Compound	Space group	Case	Theory	Remark	Result	experiment
Li3Ga	Fm-3m	+1% uniaxial strain along [111]	PBE	-	electronic DOS in a window of about ±0.2 eV centered on the Fermi energy 0.402 states/eV per atom; mean Fermi velocity ⟨vF⟩ 8.046 10⁵ m/s; strain energy 0.292 meV/atom; uniaxial stress σ (positive in tension) 0.584 GPa	-
Li16Ta2N8O	R-3	under biaxial strain of +1.5% in the (0001) plane	HSE06@PBE	-	calculated band-gap energy 4.44 eV	-
zirconium cobalt carbide (Zr4Co13C4)	Cmmm	-	PBE	-	unit-cell parameter a 11.48 Å; b-axis lattice constant 11.70 Å; lattice constant c 3.725 Å	-
WTaS2Te2	-	sheet	PBEsol	-	average distance from each atom to its closest neighbor 2.521 Å; vertical height h between the lowest and highest atoms 3.378 Å; unit-cell parameter a 3.407 Å; b-axis lattice constant 5.917 Å; average distance from the Ta site to its 6 nearest neighbors 2.605 Å	-
lanthanum palladium copper antimonide (La2PdCuSb4)	P-4m2	-	PET-MAD-S 1.6 (machine-learned potential)	without LO-TO splitting	highest-frequency Γ mode without LO–TO splitting 170 cm⁻¹	-
2H-silicon carbide	-	wurtzite input cell	PBE	-	calculated band-gap energy 2.29 eV	band gap 3.2 eV (2H)
Ta3BiN4O4	Cm	-	r²SCAN	-	average distance from the Bi site to its 6 nearest neighbors 2.202 Å	-
Hf2BO	R-3m	-	PBEsol	-	calculated band-gap energy 0.00 eV	-